Calculated properties

When the recoil ejection of F from the surface of rearranged form of amorphous SiO2 with OH, then modified (added HF: 0.7 per nm²) (kick along the outward normal to the F atom, which has 1 F-Si bond to the surface and lies 1.47 Å below the highest atom, 1.45 nm² cell at 0 K) is calculated with PBEsol on r²SCAN geometries (remark: not checked against measurements; a learned potential made the glass), the energy to remove a neutral F atom to infinity without relaxation is 7.41 eV.
When Fe on Ti's site in anatase TiO2 in I41/amd (charge -1, spin 5/2, about D2d symmetry, nucleus: Fe with 6 O at 1.98 to 2.04 Å, part of the defect and with the most spin) is calculated with PBEsol on HSE06 geometries (remark: transition-metal guests' couplings missed their lab check; the orbital term is left out, and may be large), the A<sub>iso</sub>(⁵⁷Fe) is -16.4 MHz and the ⁵⁷Fe dipolar hyperfine parameter A<sub>dip</sub> (A∥ = A<sub>iso</sub> + 2A_dip) is 0.09 MHz.
When the surface reaction CH<sub>3</sub>C(CH)O_ads → CH<sub>3</sub>C(C)O_ads + H_ads on single-crystal Mo(110) is calculated with r²SCAN+rVV10//rev-vdW-DF2 (remark: the same calculation in rev-vdW-DF2 missed its lab check), the forward activation barrier from the adsorbed reactant is 0.74 eV.
We ran r²SCAN+rVV10 on ZrO<sub>2</sub>:Ni (6.25 cat%) in the monoclinic P21/c phase with compensating V_O on 3.12% of sites (σ = 0, single SQS configuration, Zr<sub>30</sub>Ni<sub>2</sub>O<sub>62</sub>) (remark: not checked against measurements) and found that its Hill bulk modulus, B<sub>H</sub> is 181 GPa and its polycrystalline shear modulus in the Hill approximation is 85 GPa.